Calculated properties

Formula & System & Method & Remark & log10 of the reverse-reaction rate per second with zero-point vibrational energy correction, 125 °C & log10 of the reverse-reaction rate per second with zero-point vibrational energy correction, 400 °C \\
\hline
a Si dangling bond (backed by three N) near the interface of Si3N4 on the polar faces of Al0.25Ga0.75N & 5.1 Å into the amorphous Si3N4 from interface 2, the N face, (000-1), of Al0.25Ga0.75N against Si3N4, total charge +1, reaction: Si-H + H on an anion → bare Si + H2 & r2SCAN + transition-state theory with a kT/h prefactor & one path at one site in one model; the H2 is bound to the site; not checked against measurements & 5.2 & 8.6 \\
interface model 2 of SiO$_2$ on Si(001) & Si dangling bond (backed by three Si, a centre of the Pb family) near the interface, 1.2 Å into the Si from interface 2, total charge 0, reaction: Si-H + HF → Si-F + H2 & r2SCAN + transition-state theory with a kT/h prefactor & one path at one site in one model; the products have a lower arrangement; not checked against measurements & -10.7 & -0.8 \\
regular O site near the interface between amorphous InGaZnO$_4$ and amorphous SiO$_2$ on top of it & 1.2 Å into the amorphous InGaZnO4 from interface 2, total charge +1, reaction: O-H → H on another O, sought towards the channel's middle & HISS + transition-state theory with a kT/h prefactor & one path at one site in one model; not checked against measurements & 9.2 & 11.0 \\
a Si dangling bond (backed by one Ge, one O and one Si) near the interface of SiO2 on Si0.5Ge0.5(001) strained to Si & 0.7 Å into the Si0.5Ge0.5 from interface 2, total charge 0, reaction: Si• + H2O → Si-OH + H & HISS + transition-state theory with a kT/h prefactor & one path at one site in one model; the released atom ends up bonded, not free; not checked against measurements & -1.2 & 4.8 \\
vacant O site near the boundary between non-crystalline Al$_2$O$_3$ and non-crystalline In$_3$GaZn$_2$O$_8$ & 0.4 Å into the amorphous Al2O3 from interface 2, total charge +1, reaction: H in the O vacancy → the vacancy + H on a nearby anion & HISS + transition-state theory with a kT/h prefactor & one path at one site in one model; the products have a lower arrangement; not checked against measurements & 8.5 & 10.5 \\
vacant O site near the boundary between non-crystalline Al$_2$O$_3$ and non-crystalline InGaZn$_4$O$_7$ & 6.7 Å into the amorphous InGaZn4O7 from interface 2, total charge 0, reaction: the O vacancy + H2 → 2 H on its cations & HSE06 + transition-state theory with a kT/h prefactor & one path at one site in one model; the products have a lower arrangement; not checked against measurements & 1.7 & 6.5 \\
a regular Si-Si bond near the interface of SiO2 on Si0.75Ge0.25(001) strained to Si & 1.6 Å into the Si0.75Ge0.25 from interface 1, total charge 0, reaction: Si-Si + NH3 → Si-NH2 + H-Si & HSE06 + transition-state theory with a kT/h prefactor & one path at one site in one model; the bonds that change differ from those named; not checked against measurements & -7.7 & 1.0 \\
an N dangling bond (backed by three Ga) near the interface of SiO2 on GaN(1-100) & 0.8 Å into the GaN from interface 1, total charge 0, reaction: N• + H2 → N-H + H & r2SCAN + transition-state theory with a kT/h prefactor & one path at one site in one model; the products have a lower arrangement; not checked against measurements & 8.2 & 10.3 \\
Si dangling bond (Ge, O, Si back bonds) near the interface in HfO$_2$/SiO$_2$/Si$_{0.75}$Ge$_{0.25}$(001) strained to match Si & 0.6 Å into the Si0.75Ge0.25 from interface 1, the upper (001) face of Si0.75Ge0.25 against SiO2, total charge 0, reaction: Si• + HF → Si-F + H & RPBE + transition-state theory with a kT/h prefactor & one path at one site in one model; the released atom ends up bonded, not free; not checked against measurements & -6.4 & 1.7 \\
near-interfacial nitrogen vacancy in the Al$_2$O$_3$/GaN(0001) system & 4.1 Å into the GaN from interface 1, the Ga face, (0001), of GaN against Al2O3, total charge +1, reaction: the N vacancy + H2 → 2 H on its cations & HISS + transition-state theory with a kT/h prefactor & one path at one site in one model; the H2 is bound to the site; not checked against measurements & -14.6 & -3.1 \\
interface between Si$_4$O$_5$N$_2$ and Si(001) & Si dangling bond (backed by three Si, a centre of the Pb family) near the interface, 0.9 Å into the Si from interface 1, total charge +1, reaction: among the atoms of Si-H + H in a bond of the channel, a step that breaks Si-H and Si-H and forms Si-Si and H-H & HISS + transition-state theory with a kT/h prefactor & one path at one site in one model; a more direct path may be much lower; the H2 is bound to the site; the end differs between HSE06 and r2SCAN; the same calculation in HSE06 missed its lab check & 9.8 & 11.3 \\
vacant O site near the boundary between non-crystalline HfO$_2$ and non-crystalline In$_3$GaZn$_2$O$_8$ & 2.8 Å into the amorphous In3GaZn2O8 from interface 2, total charge +1, reaction: H in the O vacancy → the vacancy + H on a nearby anion & HSE06 + transition-state theory with a kT/h prefactor & one path at one site in one model; the products have a lower arrangement; not checked against measurements & 3.3 & 7.5 \\
near-interface O vacancy in a-Al$_2$O$_3$/β-Ga$_2$O$_3$(-201) & 6.0 Å into the β-Ga2O3 from interface 1, total charge 0, reaction: the O vacancy + H2 → 2 H on its cations & r2SCAN + transition-state theory with a kT/h prefactor & one path at one site in one model; not checked against measurements & -11.9 & -1.5 \\
vacant O site near the boundary between non-crystalline Al$_2$O$_3$ and non-crystalline InGa$_3$Zn$_2$O$_8$ & 0.3 Å into the amorphous InGa3Zn2O8 from interface 1, total charge 0, reaction: the O vacancy + H2 → 2 H on its cations & r2SCAN + transition-state theory with a kT/h prefactor & one path at one site in one model; the products have a lower arrangement; not checked against measurements & 4.7 & 8.3 \\
threefold-coordinated C atom on a top-layer Si site (three C neighbors, one dangling bond) near the polar 4H-SiC/SiO$_2$ interface in model 4 & 0.9 Å into the 4H-SiC from interface 1, the Si face, (0001), of 4H-SiC against SiO2, total charge +1, reaction: C-H + H in a bond of the channel → bare C + H2 & HISS + transition-state theory with a kT/h prefactor & one path at one site in one model; the bonds that change differ from those named; the same calculation in HSE06 missed its lab check & 2.4 & 6.9 \\
an As dangling bond (backed by one As, one Ga and one In) near the interface of Al2O3 on As-terminated In0.5Ga0.5As(001) & 1.4 Å into the In0.5Ga0.5As from interface 2, the lower As-terminated (001) face of In0.5Ga0.5As against Al2O3, total charge +1, reaction: As-H + H in a bond of the channel → bare As + H2 & r2SCAN + transition-state theory with a kT/h prefactor & one path at one site in one model; the bonds that change differ from those named; more than one step, with one saddle converged; the products have a lower arrangement; not checked against measurements & 2.2 & 6.8 \\
near-interface C dangling bond backed by three Si, Al$_2$O$_3$ on 4H-SiC(0001) & 1.0 Å into the 4H-SiC from interface 2, the C face, (000-1), of 4H-SiC against Al2O3, total charge 0, reaction: among the atoms of C• + H2, a step that breaks C-H and Al-H and forms C-H, Al-H and Al-H & RPBE + transition-state theory with a kT/h prefactor & one path at one site in one model; a more direct path may be much lower; an end point may not be fully relaxed; more than one step, with one saddle converged; the same calculation in HSE06 missed its lab check & 2.2 & 6.8 \\
vacant O site near the boundary between non-crystalline HfO$_2$ and non-crystalline InGaZn$_4$O$_7$ & 1.8 Å into the amorphous HfO2 from interface 2, total charge +2, reaction: H in the O vacancy + H on a nearby anion → the vacancy + H2 & HISS + transition-state theory with a kT/h prefactor & one path at one site in one model; the products have a lower arrangement; not checked against measurements & 4.5 & 8.2 \\
O vacancy near the interface of monoclinic HfO$_2$ with its (001) face on amorphous SiO$_2$ & 2.2 Å into the amorphous SiO2 from interface 1, total charge 0, reaction: among the atoms of Si-Si + a free H atom, a step that breaks Si-Si and Si-O and forms Si-H & HISS + transition-state theory with a kT/h prefactor & one path at one site in one model; a more direct path may be much lower; not checked against measurements & -1.6 & 4.5 \\
an O vacancy near the interface of amorphous Al2O3 on ZnO(11-20) & 3.8 Å into the ZnO from interface 1, total charge +1, reaction: H in the O vacancy → the vacancy + H on a nearby anion & HISS + transition-state theory with a kT/h prefactor & one path at one site in one model; the products have a lower arrangement; not checked against measurements & -1.7 & 4.5 \\
vacant O site near the boundary between non-crystalline HfO$_2$ and non-crystalline In$_2$O$_3$ & 0.3 Å into the amorphous In2O3 from interface 2, total charge 0, reaction: the O vacancy + H2 → 2 H on its cations & r2SCAN+rVV10 + transition-state theory with a kT/h prefactor & one path at one site in one model; an end point may not be fully relaxed; not checked against measurements & 4.3 & 8.0 \\
a Si dangling bond (backed by two Si and one O) near the interface of HfO2/SiO2 on Si(001) & 0.5 Å into the Si from interface 4, the lower (001) face of Si against SiO2, total charge 0, reaction: among the atoms of Si-H + HF, a step that breaks Si-H, O-H and Hf-F and forms Si-F, Hf-H and H-H & HSE06 + transition-state theory with a kT/h prefactor & one path at one site in one model; a more direct path may be much lower; not checked against measurements & -19.4 & -6.0 \\
a Si dangling bond (backed by two Si and one O) near the interface of Al2O3 on Si(001) & 0.6 Å into the Si from interface 1, the upper (001) face of Si against Al2O3, total charge 0, reaction: Si• + H2O → Si-OH + H & r2SCAN+rVV10 + transition-state theory with a kT/h prefactor & one path at one site in one model; the released atom ends up bonded, not free; an end point may not be fully relaxed; more than one step, with one saddle converged; not checked against measurements & 4.5 & 8.2 \\
Ge DB backed by three Ge atoms near the Ge(001)/GeO$_2$ interface & 1.5 Å into the Ge from interface 2, total charge +1, reaction: Ge-H + H in a bond of the channel → bare Ge + H2 & r2SCAN + transition-state theory with a kT/h prefactor & one path at one site in one model; not checked against measurements & 4.4 & 8.1 \\
near-interface Ga dangling bond with three N back-bonds at Si$_3$N$_4$ on both polar faces of GaN & 0.6 Å into the GaN from interface 1, the Ga face, (0001), of GaN against Si3N4, total charge 0, reaction: Ga• + H2 → Ga-H + H & HISS + transition-state theory with a kT/h prefactor & one path at one site in one model; a route with other bond changes is lower; the released atom ends up bonded, not free; an end point may not be fully relaxed; more than one step, with one saddle converged; not checked against measurements & 9.8 & 11.3 \\
O vacancy near the interface of Hf$_{0.5}$Zr$_{0.5}$O$_2$ on SiO$_2$ on Si(001) & 0.1 Å into the amorphous Hf0.5Zr0.5O2 from interface 2, the first interface of SiO2 with Hf0.5Zr0.5O2, total charge 0, reaction: the O vacancy + H2 → 2 H on its cations & RPBE + transition-state theory with a kT/h prefactor & one path at one site in one model; not checked against measurements & -5.5 & 2.3 \\
N dangling bond (backed by two Al and one Ga) near the interface of SiO$_2$ on the polar faces of Al$_{0.25}$Ga$_{0.75}$N & 0.8 Å into the Al0.25Ga0.75N from interface 2, the N face, (000-1), of Al0.25Ga0.75N against SiO2, total charge 0, reaction: N• + H2 → N-H + H & HSE06 + transition-state theory with a kT/h prefactor & one path at one site in one model; not checked against measurements & 5.4 & 8.7 \\
a Si dangling bond (backed by two Si and one Ge) near the interface of HfO2/SiO2 on Si0.5Ge0.5(001) strained to Si & 0.6 Å into the Si0.5Ge0.5 from interface 4, the lower (001) face of Si0.5Ge0.5 against SiO2, total charge 0, reaction: Si• + H2 → Si-H + H & RPBE + transition-state theory with a kT/h prefactor & one path at one site in one model; the released atom ends up bonded, not free; the products have a lower arrangement; the same calculation in HSE06 missed its lab check & 3.7 & 7.7 \\
vacant O site near the boundary between non-crystalline ZrO$_2$ and non-crystalline SiO$_2$ & 2.7 Å into the amorphous ZrO2 from interface 1, total charge +1, reaction: H in the O vacancy → the vacancy + H on a nearby anion & HSE06 + transition-state theory with a kT/h prefactor & one path at one site in one model; the products have a lower arrangement; not checked against measurements & 9.3 & 11.0 \\
V_O near the interface of an amorphous Al$_2$O$_3$ layer on bixbyite In$_2$O$_3$(001) & 7.2 Å into the bixbyite In2O3 from interface 2, total charge 0, reaction: the O vacancy + H2 → 2 H on its cations & r2SCAN+rVV10 + transition-state theory with a kT/h prefactor & one path at one site in one model; an end point may not be fully relaxed; not checked against measurements & -2.0 & 4.3 \\
regular O site near the interface between amorphous InGaZnO$_4$ and amorphous Al$_2$O$_3$ on top of it & 2.4 Å into the amorphous InGaZnO4 from interface 1, total charge +1, reaction: O-H → H on another O, sought towards the channel's middle & r2SCAN + transition-state theory with a kT/h prefactor & one path at one site in one model; may include a change elsewhere in the stack; an end point may not be fully relaxed; the products have a lower arrangement; not checked against measurements & 10.3 & 11.6 \\
an O vacancy near the interface of amorphous HfO2 on amorphous InGa3Zn2O8 & 5.5 Å into the amorphous HfO2 from interface 2, total charge 0, reaction: the O vacancy + H2 → 2 H on its cations & r2SCAN+rVV10 + transition-state theory with a kT/h prefactor & one path at one site in one model; the H2 is bound to the site; may include a change elsewhere in the stack; more than one step, with one saddle converged; a lower spin state wasn't relaxed; not checked against measurements & -14.7 & -3.2 \\